{"formula": "Al2 Ga1 In1 N4", "sg": "Pm", "xc": "PET-OMat-S (machine-learned potential)", "formation enthalpy [eV/atom]": -0.8}
{"formula": "Al2 O6 Pb1 Zr1", "sg": "R32", "xc": "GGA-PBE", "remark": "doubtful: it includes the strain energy of another functional's geometry", "formation enthalpy [eV/atom]": -2.5}
{"formula": "Bi1 In1 O2 Te1", "sg": "I4mm", "xc": "DFT-LDA", "formation enthalpy [eV/atom]": -1.1}
{"formula": "LiMgC12", "sg": "P6/mmm", "xc": "PET-MAD-S 1.6 (machine-learned potential)", "formation enthalpy [eV/atom]": 0.0}
{"formula": "In1 N7 Sc6", "sg": "R-3m", "xc": "PET-MAD-S 1.6 (machine-learned potential)", "formation enthalpy [eV/atom]": -1.9}
{"formula": "Au2 Li7 N3", "sg": "R-3m", "xc": "MACE-MPA-0+D3(BJ) (machine-learned potential)", "formation enthalpy [eV/atom]": -0.4}
{"formula": "Ge1 O7 Si1 Y2", "sg": "Cm", "xc": "RPBE", "remark": "doubtful: it includes the strain energy of another functional's geometry", "formation enthalpy [eV/atom]": -2.7}
{"formula": "Ba1 K2 Si4", "sg": "Ima2", "xc": "GGA-PBEsol", "remark": "doubtful: it includes the strain energy of another functional's geometry", "formation enthalpy [eV/atom]": -0.2}
{"formula": "ordered Cd0.5Zn0.5O", "sg": "R3m", "xc": "MACE-MPA-0 (machine-learned potential)", "formation enthalpy [eV/atom]": -1.3}
{"formula": "Hf1 Sn1", "sg": "Pm-3m", "xc": "MACE-MPA-0 (machine-learned potential)", "formation enthalpy [eV/atom]": -0.1}
{"formula": "ZrSi3O8", "sg": "P2/m", "xc": "GGA-PBE", "formation enthalpy [eV/atom]": -2.6}
{"formula": "Ga1 In5 N6", "sg": "P3m1", "xc": "PET-OMat-S (machine-learned potential)", "formation enthalpy [eV/atom]": 0.0}
{"formula": "SnGeS2", "sg": "P21/m", "xc": "rev-vdW-DF2", "formation enthalpy [eV/atom]": -0.5}
{"formula": "ordered Hf0.2Zr0.8N", "sg": "Immm", "xc": "SevenNet-0 (machine-learned potential)", "formation enthalpy [eV/atom]": -1.7}
{"formula": "Re1 Te2", "sg": "P-3m1", "xc": "rev-vdW-DF2", "formation enthalpy [eV/atom]": 0.3}
{"formula": "B2 Ba1 O6 Sn1", "sg": "R-3", "xc": "MACE-MPA-0 (machine-learned potential)", "formation enthalpy [eV/atom]": -2.6}
{"formula": "LaMnCu", "sg": "Imma", "xc": "MACE-MPA-0 (machine-learned potential)", "remark": "not the ground state", "formation enthalpy [eV/atom]": 0.0}
{"formula": "Ba3 Hf1 O9 Zr2", "sg": "P-3m1", "xc": "MACE-MPA-0 (machine-learned potential)", "formation enthalpy [eV/atom]": -3.4}
{"formula": "Bi1 S4 Sb1 Sn1", "sg": "R3m", "xc": "r²SCAN+SOC", "remark": "doubtful: it includes the strain energy of another functional's geometry", "formation enthalpy [eV/atom]": -0.1}
{"formula": "Ba2 La1 Na3 O6", "sg": "P4/mmm", "xc": "GGA-PBE", "remark": "doubtful: it includes the strain energy of another functional's geometry", "formation enthalpy [eV/atom]": -1.9}
{"formula": "Al1 Sb1 V2 Y2", "sg": "Amm2", "xc": "RPBE", "remark": "not the ground state; doubtful: it includes the strain energy of another functional's geometry", "formation enthalpy [eV/atom]": -0.2}
{"formula": "N2 Ta1 Zr1", "sg": "P-6m2", "xc": "PET-OMat-S (machine-learned potential)", "formation enthalpy [eV/atom]": -1.3}
{"formula": "Cd4 S1 Se1 Te2", "sg": "P3m1", "xc": "MS2", "remark": "doubtful: it includes the strain energy of another functional's geometry", "formation enthalpy [eV/atom]": -0.5}
{"formula": "ordered Ga0.5Al1.5O3", "sg": "R-3", "xc": "r²SCAN+D3(BJ)", "remark": "doubtful: it includes the strain energy of another functional's geometry", "formation enthalpy [eV/atom]": -3.0}